{"compound": "CeMo3(BO3)4", "space_group": "R32", "method": "r²SCAN+U", "number of electrons in occupied 2p states per B atom": 1.0, "centre of gravity of the occupied B 2p states with respect to the top of the valence band [eV]": -6.59, "number of electrons in occupied 2p states per O atom": 4.9, "centre of gravity of the occupied O 2p states with respect to the top of the valence band [eV]": -4.97}
{"compound": "Ca2MgGa3", "space_group": "Cm", "method": "DFT-r2SCAN", "number of electrons in occupied 4s states per Ga atom": 1.3, "Ga 4s-band center vs. EF (occupied states) [eV]": -6.34, "number of electrons in occupied 4p states per Ga atom": 2.9, "Ga 4p-band center vs. EF (occupied states) [eV]": -2.24}